Simulation summary

[r2SCAN+D3(BJ)] monoclinic Ga4TeSe2S (Pm): mean electron mass = 0.26 m_e
[DFT-r2SCAN] orthorhombic Zn2ZrO4 (Pbam): mean electron mass = 0.37 m_e
[rVV10] orthorhombic In2S2BrI (Pmm2): mean electron mass = 0.19 m_e
[DFT-r2SCAN] hexagonal KAlSi (P-6m2): mean electron mass = 0.32 m_e
[TASK] orthorhombic Sr2MgSe3 (Immm): mean electron mass = 0.40 m_e
[AM05] cubic Cu6AsN (Fm-3m): mean electron mass = 0.27 m_e
[DFT-r2SCAN] Pb6CdTe7 (I4/mmm): mean electron mass = 0.19 m_e
[r2SCAN+rVV10] hexagonal MgPbS2 (P63mc): mean electron mass = 0.43 m_e
[HISS] rhombohedral TlYTe2 (R3m): mean electron mass = 0.45 m_e
[DFT-PBEsol] monoclinic Ba2H2Br3Cl (Pm) (remark: doubtful): mean electron mass = 0.53 m_e
[DFT-PBEsol] tetragonal ordered MgS0.2Te0.8 (I-4): mean electron mass = 0.18 m_e
[DFT-r2SCAN] triclinic ZnScGaS3Te (P1): mean electron mass = 1.12 m_e
[r2SCAN+D3(BJ)] cubic Mg6ZrO8 (Fm-3m): mean electron mass = 0.38 m_e
[OFR2] monoclinic Be2CdSe3 (Cc): mean electron mass = 0.21 m_e
[TM] Sr3Se2Te (P-3m1): mean electron mass = 0.37 m_e
[DFT-r2SCAN] tetragonal Li2SnGeS4 (I-42m): mean electron mass = 0.33 m_e
[DFT-HSE06] monoclinic Na2LiAg2AuC6 (C2) (remark: doubtful): mean electron mass = 0.39 m_e
[DFT-PBEsol] CsNa2InCl6 (R3): mean electron mass = 0.71 m_e
[DFT-r2SCAN] rhombohedral ScInS2 (R-3m): mean electron mass = 0.87 m_e
[DFT-PBEsol] Ca3GaAsO3 (P63/mmc): mean electron mass = 0.15 m_e
[HSEsol] orthorhombic TlLiCu2Br4 (I222): mean electron mass = 0.54 m_e
[DFT-PBEsol] monoclinic Sn3ZnO4 (Pm): mean electron mass = 0.50 m_e
[DFT-r2SCAN] rhombohedral KScIn2Br6 (R3) (remark: doubtful): mean electron mass = 2.84 m_e
[HISS] rhombohedral Pb3HgS2Se2 (R3m) (remark: doubtful): mean electron mass = 0.20 m_e
[AM05] monoclinic ordered Hf0.75Zr0.25O2 (Pm): mean electron mass = 0.96 m_e
[DFT (LDA)] In2AsPSe8 (P1) (remark: doubtful: the gap is so narrow that the bands may be inverted): mean electron mass = 0.44 m_e
[PBEsol+D3] tetragonal Na2SrSiO4 (I-42m): mean electron mass = 0.41 m_e
[DFT-r2SCAN] vacancy-ordered double perovskite Cs2ZrBr6 (remark: doubtful): mean electron mass = 1.79 m_e
[PBEsol+D3] tetragonal Na2AuH5 (I4mm): mean electron mass = 0.44 m_e
[PBEsol+D3(BJ)] rhombohedral ordered Mg0.75Hg0.25Se (R-3m): mean electron mass = 0.25 m_e
[DFT-r2SCAN] tetragonal LuSbO4 (I41/a): mean electron mass = 0.37 m_e
[DFT-r2SCAN] orthorhombic Sc2SSe2 (Immm): mean electron mass = 0.46 m_e